Sc2MgGeO6 in No. 164
functional: SevenNet-l3i5 (machine-learned potential)
remark: without LO-TO splitting
highest Γ-point phonon frequency: 763 cm⁻¹

Sr5MgSe6 in C2/m
functional: r²SCAN
E_form: -2.2 eV per atom